{"compound": "Al4P3Bi", "space_group": "R3m", "method": "PET-MAD-S 1.6 (machine-learned potential)", "shear modulus (VRH average) [GPa]": 36.57, "Young's modulus (Voigt–Reuss–Hill average) [GPa]": 93.28, "c11 [GPa]": 121.2, "c12 [GPa]": 46.35, "c13 [GPa]": 36.64, "c33 [GPa]": 141.7}
{"compound": "SnGe", "space_group": "Pmma", "method": "PET-MAD-S 1.6 (machine-learned potential)", "V/N [Å³ per atom]": 29}
{"compound": "Al2Ca2Se5", "space_group": "Ima2", "method": "PBEsol", "V/N [Å³ per atom]": 24}
{"compound": "Ga3PAs2", "space_group": "P63mc", "method": "LDA", "V/N [Å³ per atom]": 21}